First-principles data

wurtzite ZnO with Mg on 50% of the cation sites, with the dopants confined to every second basal plane, stress-free, Zn24Mg24O48 cell | DFT-LDA (remark: not checked against measurements) | lattice constant a: 3.225 Å | lattice constant c: 5.060 Å
heavily arsenic-doped 4H-SiC (P6_3mc) with 1.56% carbon-site substitution (7.6×10²⁰ cm⁻³), periodic array of neutral dopants, site beside 4 Si (hexagonal), at the undoped r2SCAN lattice, site symmetry 3m, no spin-orbit coupling | r²SCAN (remark: the same calculation in HSE06 missed its lab check; another form is close in energy, and other methods may prefer it; the Fermi level is uncertain) | Fermi level above the valence band edge: 2.800 eV